## RaNiO3 (No. 194)
r2SCAN+U results
E_form: -1.82 eV atom⁻¹

## TbBr (No. 166)
r2SCAN+D4 results
E_form: -1.47 eV atom⁻¹

## AlSb15Br48 (Cm)
HSE06+D3 results
E_form: -0.65 eV atom⁻¹

## Sr3Pd3Sn (No. 63)
r2SCAN+rVV10 results
E_form: -0.68 eV atom⁻¹

## Sm3Fe2Ge7 (No. 65)
DFT-r2SCAN results
E_form: -0.51 eV atom⁻¹

## Rb3Mg2Cl7 (I4/mmm)
r2SCAN+rVV10 results
E_form: -2.31 eV atom⁻¹

## InZr4Te8 (No. 166)
DFT-r2SCAN results
E_form: -0.97 eV atom⁻¹

## YMgSn2 (I-42m)
DFT-r2SCAN results
E_form: -0.56 eV atom⁻¹